{"compound": "CInN₂Ti₄", "space_group": "P6̄m2", "method": "GFN1-xTB (tight binding)", "lowest optical-branch frequency at the BZ center (negative for an imaginary mode) [cm^-1]": 100.9}
{"compound": "GeInLiSe₄", "space_group": "I4̄", "method": "r2SCAN", "atomic volume [Å3/atom]": 26.2}